First-principles data

compound  space group  system  functional  mean outward shift of the defect site's first shell of neighbours [Å]  largest shift of a host atom [Å]
BaSc₂HfO₆  No. 26  neutral vacancy on the scandium sublattice, 40-atom cell  r2SCAN meta-GGA  0.127  0.335
Mg₂Sc₃GaO₈  No. 8  neutral gallium-on-scandium antisite (site 1 of 3), 28-atom cell  r2SCAN meta-GGA  -0.074  0.090